- Fe₄Co intermetallic in R-3m, #166: PET-OMat-S (machine-learned potential) volume 10.4 Å³ per atom
- Mg₄SSe₃ in P-6m2, #187, (11-20) slab, thickness t = 11.1 Å: LDA calculated smallest direct gap 2.039 eV
- In₂AsP in P-4m2, #115: GGA-PBE energy of mixing from InAs and InP in the F-43m structure 6.989 meV/atom
- SiO2 in C2, neutral Cu interstitial, 36-atom cell: GGA-PBEsol net spin moment of the cell 1 μB, largest spin moment on one atom 0.251 μB
- SnGeSTe in R3m, #160, (11-20) slab, thickness t = 6.2 Å: PET-OMAD-S (machine-learned potential) surface energy 0.46 J/m²
- chromium molybdenum tungsten nitride (Cr₂MoWN₄) in Fmm2, #42: PW91 (remark: doubtful: it includes the strain energy of another functional's geometry) energy of mixing from CrWN2 and CrMoN2 in the Pmm2 structure -2.660 meV/atom
- hexagonal zinc(II) selenide, Se-site S, 1-in-18 replacement: HSE06@PBE calculated widest gap near the Fermi level 2.439 eV, calculated gap between filled and empty levels 2.439 eV [experiment: undoped ZnSe (wurtzite, P63mc): band gap = 2.8 eV (0 K, direct)]
- GeSi₃ in P3m1, #156: r²SCAN calculated band gap 0.59 eV